Relaxed structures from a DFT study of a Si dangling bond (backed by three C) near the interface of Al2O3 on 4H-SiC(0001)

They can include metastable forms and reference structures, such as a clean host or a free molecule. Learned potentials proposed many of the starting structures, and made any amorphous part.

A reaction's end (Al50C75H4O81Si75), relaxed in HSE06:
285
Lattice="11.0974 0 0 -0.4268 11.0892 0 0.2194 0.2714 24.2736" pbc="T T T"
C 8.168 0.787 0.126
C 10.317 3.073 0.226
C 7.305 3.737 0.218
C 4.273 4.429 0.184
C 6.476 6.646 0.23
C 0.427 8.199 0.21
C 5.577 9.617 0.187
C 0.047 0.081 0.29
C 5.165 1.509 0.323
C 3.421 7.508 0.281
C 8.669 8.902 0.256
C 2.579 10.471 0.275
C 2.207 2.328 0.374
C 1.281 5.227 0.369
C 9.451 5.969 0.432
Si 6.476 0.255 0.81
Si 8.598 2.511 0.796
Si 4.73 6.183 0.774
Si 6.885 8.391 0.798
Si 0.451 1.831 0.885
Si 5.599 3.261 0.851
Si 7.722 5.439 0.909
Si 1.694 7.006 0.871
Si 3.911 9.201 0.908
Si 0.865 9.89 0.887
Si 8.991 10.671 0.859
Si 3.481 1.064 0.989
Si 2.627 4.047 1.006
Si 9.904 7.691 0.992
Si 10.698 4.731 1.058
C 6.462 0.288 2.728
C 8.593 2.513 2.727
C 4.728 6.218 2.711
C 6.897 8.429 2.717
C 3.465 1.052 2.831
C 0.484 1.796 2.779
C 5.596 3.262 2.756
C 7.724 5.462 2.794
C 1.742 6.96 2.777
C 9.873 7.698 2.846
C 3.882 9.198 2.781
C 0.906 9.917 2.777
C 9.014 10.659 2.757
C 2.61 4.019 2.851
C 10.711 4.733 2.888
Si 1.748 0.551 3.418
Si 9.862 1.294 3.394
Si 6.886 2.02 3.367
Si 3.906 2.784 3.437
Si 8.989 4.226 3.434
Si 6.009 4.99 3.393
Si 3.04 5.754 3.42
Si 8.151 7.196 3.41
Si 5.177 7.94 3.362
Si 2.179 8.684 3.412
Si 10.291 9.433 3.417
Si 7.308 10.152 3.38
Si 4.336 10.904 3.415
Si 0.904 3.504 3.463
Si 0.053 6.471 3.463
C 1.754 0.551 5.304
C 9.866 1.294 5.293
C 6.878 2.022 5.274
C 3.898 2.776 5.318
C 0.91 3.505 5.338
C 9.003 4.237 5.319
C 6.013 4.992 5.292
C 3.039 5.74 5.313
C 0.051 6.467 5.337
C 8.15 7.203 5.3
C 5.169 7.942 5.274
C 2.181 8.683 5.304
C 10.292 9.433 5.303
C 7.303 10.152 5.28
C 4.321 10.902 5.3
Si 6.455 0.296 5.911
Si 3.464 1.046 5.921
Si 0.476 1.778 5.935
Si 8.577 2.514 5.925
Si 5.611 3.264 5.92
Si 2.62 4.011 5.944
Si 10.717 4.736 5.944
Si 7.724 5.478 5.925
Si 4.745 6.227 5.934
Si 1.757 6.962 5.947
Si 9.857 7.705 5.924
Si 6.869 8.431 5.923
Si 3.891 9.176 5.922
Si 0.902 9.914 5.927
Si 9.006 10.657 5.917
C 6.445 0.29 7.795
C 3.462 1.051 7.801
C 0.483 1.778 7.817
C 8.576 2.512 7.812
C 5.619 3.266 7.805
C 2.625 4.011 7.83
C 10.722 4.736 7.824
C 7.736 5.48 7.805
C 4.747 6.225 7.83
C 1.755 6.957 7.829
C 9.855 7.707 7.799
C 6.862 8.425 7.814
C 3.882 9.178 7.817
C 0.902 9.91 7.809
C 9.002 10.655 7.801
Si 8.138 0.785 8.435
Si 5.178 1.535 8.413
Si 2.194 2.286 8.446
Si 10.286 3.002 8.431
Si 9.442 5.985 8.436
Si 0.46 8.186 8.442
Si 8.565 8.929 8.438
Si 2.601 10.426 8.442
Si 10.717 11.136 8.429
Si 7.32 3.77 8.45
Si 4.345 4.498 8.458
Si 1.334 5.231 8.46
Si 6.455 6.691 8.474
Si 3.464 7.451 8.455
Si 5.59 9.656 8.457
C 8.112 0.776 10.33
C 5.178 1.521 10.283
C 10.275 2.99 10.309
C 4.368 4.453 10.338
C 9.485 6.002 10.306
C 6.498 6.666 10.35
C 3.294 7.596 10.325
C 0.424 8.197 10.331
C 8.541 8.941 10.315
C 2.573 10.483 10.344
C 10.711 11.131 10.31
C 2.194 2.309 10.353
C 7.339 3.783 10.368
C 1.341 5.225 10.365
C 5.567 9.639 10.362
Si 0.474 1.772 10.894
Si 8.566 2.492 10.894
Si 5.644 3.208 10.903
Si 2.65 4.026 10.949
Si 10.707 4.723 10.935
Si 3.83 9.259 10.943
Si 0.882 9.905 10.944
Si 8.987 10.655 10.902
Si 6.403 0.275 10.974
Si 3.477 1.098 10.952
Si 7.844 5.525 11.026
Si 1.66 6.963 10.964
Si 9.825 7.739 10.952
Si 6.852 8.396 11.004
H 3.884 7.065 11.127
Si 5.092 5.902 11.363
H 0.497 1.719 12.369
O 10.592 4.656 12.516
O 9.074 10.738 12.536
O 6.175 0.334 12.602
O 3.635 1.181 12.627
O 8.449 2.429 12.556
O 5.636 3.161 12.581
O 2.792 4.022 12.629
O 1.811 6.915 12.616
O 9.737 7.908 12.606
O 6.905 8.268 12.601
O 3.733 9.297 12.594
O 0.875 9.7 12.586
O 8.041 5.692 12.659
Al 4.039 2.91 13.548
Al 4.243 10.853 13.479
Al 8.12 7.429 13.556
Al 9.566 1.054 13.741
Al 9.372 4.11 13.655
Al 2.007 8.505 13.661
Al 10.157 9.449 13.68
Al 6.924 2.36 13.751
Al 2.594 5.424 13.923
O 10.333 2.623 14.134
O 10.468 11.125 14.41
O 7.961 1.028 14.599
O 5.143 1.942 14.628
O 7.751 3.773 14.58
O 8.699 8.908 14.614
O 2.719 10.149 14.597
O 3.951 4.383 14.73
O 2.879 7.089 14.712
O 0.478 8.798 14.768
O 2.018 1.661 14.888
O 1.286 4.548 14.949
Al 1.079 11.038 14.876
Al 0.712 2.799 15.054
O 9.782 5.217 15.053
O 5.146 10.476 15.14
O 7.646 6.816 15.237
Al 7.97 5.135 15.72
Al 6.686 11.185 15.778
Al 0.16 5.484 15.968
Al 3.817 9.622 16.063
Al 4.744 1.374 16.242
Al 8.156 8.385 16.219
Al 4.448 4.389 16.418
Al 2.839 7.166 16.472
O 10.962 2.395 16.638
O 0.974 6.897 16.604
Al 0.375 8.624 16.595
O 0.579 10.674 16.626
O 6.233 4.373 16.759
O 4.526 8.012 16.823
O 2.307 8.886 16.841
O 6.404 1.385 16.891
O 7.368 10.016 16.895
O 3.47 11.124 17.028
O 4.054 2.77 17.136
O 9.709 8.463 17.151
O 8.891 5.067 17.317
O 3.254 5.536 17.258
Al 0.236 0.949 17.566
O 0.355 4.709 17.629
Al 6.853 2.947 17.697
O 7.292 7.45 17.71
Al 10.044 3.573 17.75
Al 1.919 10.44 17.857
O 8.535 2.631 18.09
Al 5.629 7.785 18.2
O 1.845 1.094 18.385
Al 1.886 5.166 18.412
Al 8.639 6.477 18.359
O 9.658 11.231 18.543
Al 3.28 2.106 18.576
O 0.583 9.063 18.628
Al 7.13 10.314 18.681
O 5.551 9.483 18.89
Al 9.901 9.066 18.975
O 10.636 2.622 19.237
O 2.379 3.551 19.202
O 2.704 9.985 19.345
Al 9.152 1.463 19.399
O 6.164 3.461 19.363
O 9.817 7.238 19.42
O 7.374 0.814 19.548
O 4.601 1.185 19.486
O 5.361 6.461 19.515
O 8.196 9.307 19.614
O 1.699 6.428 19.682
Al 4.311 10.464 19.677
O 8.132 5.513 19.765
Al 1.783 8.419 19.841
Al 6.475 5.118 19.948
Al 1.014 2.837 20.119
Al 5.918 2.052 20.457
O 3.375 8.121 20.621
Al 9.428 6.292 20.925
O 10.208 9.696 20.969
O 1.516 1.369 21.055
Al 4.429 6.886 21.061
O 9.615 1.157 21.203
O 0.682 4.177 21.199
Al 1.507 5.81 21.428
Al 8.516 9.188 21.414
O 4.508 10.319 21.442
Al 11.151 0.263 21.5
O 1.369 9.089 21.526
O 4.42 2.554 21.614
O 3.425 5.468 21.61
O 11.023 6.843 21.733
O 8.279 7.399 21.712
O 7.204 2.339 21.793
O 6.448 5.146 21.784
O 5.726 7.872 21.86
O 9.247 4.696 22.018
Al 3.026 9.325 22.05
O 7.263 10.357 21.972
Al 2.986 1.442 22.137
Al 8.256 0.94 22.383
Al 7.658 3.957 22.524
Al -0.012 8.528 22.529
Al 5.748 9.59 22.495
Al 3.941 4.063 22.627
Al 6.886 6.783 22.575
Al 10.84 4.218 22.742
O 2.758 10.961 23.049
O 3.532 8.056 23.145
O 9.353 9.138 23.133
O 0.378 0.337 23.152
O 2.611 2.813 23.194
O 1.226 5.264 23.23
H 5.36 1.777 23.503
H 9.721 6.287 23.617
